HSE06 run on ordered Hf0.5Zr0.5O2 in No. 7, La substitutional on Hf (LaHf), M_tot = 2 μ_B at q = +1, M_tot = 1 μ_B at q = 0 (remark: the same atoms are lower as another defect; from an extrapolated curve; such barriers missed their lab check, and real ones can be far lower) finished: classical barrier for electron capture at charge state +1 (configuration-coordinate diagram) = 2.24 eV
r2SCAN run on m-zirconia, Zn substitutional on Zr (ZnZr), M_tot = 1 μ_B at q = -1, M_tot = 0 μ_B at q = -2 (remark: one charge is never the lowest (negative U); the host also self-traps holes; from an extrapolated curve; such barriers missed their lab check, and real ones can be far lower) finished: classical hole capture barrier at charge -2 from the configuration coordinate diagram = 0.03 eV, Marcus barrier for hole capture in charge state -2 = 0.06 eV
HISS run on c-silicon, Al–B defect pair (AlSi–BSi), M_tot = 1 μ_B at q = -1, M_tot = 0 μ_B at q = -2 (remark: the pair isn't bound at some charges; such barriers missed their lab check, and real ones can be far lower) finished: classical barrier for electron capture at charge state -1 (configuration-coordinate diagram) = 0.23 eV, Marcus electron-capture barrier, q = -1 = 0.34 eV, Marcus barrier for hole capture in charge state -2 = 0.20 eV
HSE06 run on zinc-blende GaAs in F-43m, Ta on Ga's site, net spin 1 μB at charge +1 and 2 μB at charge 0 (remark: such barriers missed their lab check, and real ones can be far lower) finished: classical barrier for electron capture at charge state +1 (configuration-coordinate diagram) = 1.31 eV, Marcus electron-capture barrier, q = +1 = 1.30 eV, Marcus barrier for hole capture in charge state 0 = 0.58 eV
DD-r2SCAN run on anatase TiO2 in I41/amd, Sc on Ti's site, net spin 0 μB at charge +1 and 1 μB at charge 0 (remark: the same atoms are lower as another defect; the spin is unsure; may be a broken-symmetry spin state; the carrier's state changes on the way, so the curve is extrapolated; from an extrapolated curve; such barriers missed their lab check, and real ones can be far lower) finished: classical barrier for electron capture at charge state +1 (configuration-coordinate diagram) = 0.46 eV, Marcus electron-capture barrier, q = +1 = 0.57 eV
HISS run on monoclinic HfO2 in P21/c, W on Hf's site next to a vacancy of Hf, net spin 0 μB at charge -2 and 1 μB at charge -3 (remark: such barriers missed their lab check, and real ones can be far lower) finished: classical barrier for electron capture at charge state -2 (configuration-coordinate diagram) = 0.44 eV, Marcus electron-capture barrier, q = -2 = 0.32 eV
HSE06 run on 4H-SiC in P63mc, Mg on Si's site next to Ti on Si's site, on the quasi-cubic site of Si and the quasi-cubic site of Si, net spin 1 μB at charge -1 and 0 μB at charge -2 (remark: from an extrapolated curve; such barriers missed their lab check, and real ones can be far lower) finished: classical hole capture barrier at charge -2 from the configuration coordinate diagram = 0.63 eV
HISS run on quartz (silica) in No. 154, Zr–vacancy defect pair (ZrSi–VSi), M_tot = 0 μ_B at q = 0, M_tot = 1 μ_B at q = -1 (remark: a lower electronic state was found; the carrier changes its orbital on the way; one vibration describes it poorly; from an extrapolated curve; such barriers missed their lab check, and real ones can be far lower) finished: classical barrier for electron capture at charge state 0 (configuration-coordinate diagram) = 0.00 eV
HISS run on corundum (alumina), C substitutional on O (CO), μ_tot(q = -1) = 1 μB, μ_tot(q = -2) = 0 μB, q = -2 in a metastable atomic configuration (remark: such barriers missed their lab check, and real ones can be far lower) finished: classical barrier for electron capture at charge state -1 (configuration-coordinate diagram) = 0.57 eV, Marcus electron-capture barrier, q = -1 = 0.53 eV